{"formula": "HfMoZr4N6", "sg": "Pm", "xc": "HSE06 hybrid DFT", "mean density of states in a window of roughly ±0.4 eV centred on EF [states/eV per atom]": 0.250}
{"formula": "BaPtBiO6", "sg": "P312", "xc": "SevenNet-0 (machine-learned potential)", "volume [Å3/atom]": 17.0}
{"formula": "Cu6AlSn", "sg": "P-6m2", "xc": "SevenNet-l3i5 (machine-learned potential)", "single-crystal elastic constant C44 [GPa]": 28.93, "Hill-averaged Poisson ratio": 0.392, "longitudinal sound speed in the polycrystalline material [km s⁻¹]": 4.411, "polycrystalline transverse sound velocity [km s⁻¹]": 1.862, "Debye temperature ΘD from the average sound velocity [K]": 263.7}
{"formula": "URh2Ge2", "sg": "I4/mmm", "case": "+2.4% axial strain along [100] at fixed cross-section", "xc": "DFT (PBEsol)", "magnetic moment [μ_B/atom]": 0.00}
{"formula": "Be3HgSe4", "sg": "P-43m", "xc": "HSE06 hybrid DFT", "formation energy [eV/atom]": -0.69}
{"formula": "PtPd3Ni4", "sg": "I4/mmm", "xc": "SevenNet-l3i5 (machine-learned potential)", "GH [GPa]": 65.56, "E_Hill [GPa]": 175.6, "single-crystal elastic constant C11 [GPa]": 242.2, "single-crystal elastic constant C12 [GPa]": 151.9, "single-crystal elastic constant C13 [GPa]": 158.1, "single-crystal elastic constant C33 [GPa]": 215.8}
{"formula": "CaS2C2O6F6", "sg": "R-3", "case": "+1.2% (0001) biaxial strain", "xc": "HSE06+D3(BJ)", "calculated VBM–CBM gap [eV]": 8.57}
{"formula": "Mn2FeCoC4", "sg": "I-4", "case": "-2.4% uniaxial strain along [001]", "xc": "SOGGA", "magnetic moment [μ_B/atom]": 0.13}
{"formula": "Tl3CdBi", "sg": "P2_1/m", "xc": "DFT (PBEsol)", "remark": "doubtful", "mean density of states in a window of roughly ±0.2 eV centred on EF [states/eV per atom]": 0.380}
{"formula": "LaPtPb2Si", "sg": "I4mm", "xc": "HISS", "bulk modulus K [GPa]": 84}
{"formula": "Cd2GeS4", "sg": "I-42m", "xc": "MACE-MPA-0 (machine-learned potential)", "lowest optical-branch frequency at the BZ center (negative for an imaginary mode) [cm⁻¹]": 51.36}
{"formula": "RhFe7", "sg": "Fm-3m", "case": "keeping the RhNi7 lattice", "xc": "r2SCAN meta-GGA", "mean density of states in a window of roughly ±0.2 eV centred on EF [states/eV per atom]": 0.800, "spin polarisation near the Fermi level [%]": -65.39, "largest atomic spin magnetic moment [μ_B]": 2.849}
{"formula": "Mg5Ni6Al", "sg": "Immm", "xc": "MACE-MPA-0 (machine-learned potential)", "GH [GPa]": 40.05, "E_Hill [GPa]": 105.1, "Hill-averaged Poisson ratio": 0.312, "longitudinal sound speed in the polycrystalline material [km s⁻¹]": 5.394, "polycrystalline transverse sound velocity [km s⁻¹]": 2.820, "Debye temperature ΘD from the average sound velocity [K]": 392.0}
{"formula": "cobalt metagermanate (CoGeO3)", "sg": "Cmcm", "xc": "PBEsol+DMFT", "remark": "not the ground state", "calculated VBM–CBM gap [eV]": 3.29}
{"formula": "MnAg3", "sg": "I4/mmm", "xc": "DFT (PBEsol)", "remark": "not the ground state", "mean density of states in a window of roughly ±0.2 eV centred on EF [states/eV per atom]": 0.525, "spin polarisation near the Fermi level [%]": -46.48, "largest atomic spin magnetic moment [μ_B]": 4.155}
{"formula": "fergusonite gadolinium orthoniobate", "case": "+2% axial strain along [010] at fixed cross-section", "xc": "HSE06 hybrid DFT", "magnetic moment [μ_B/atom]": 1.17}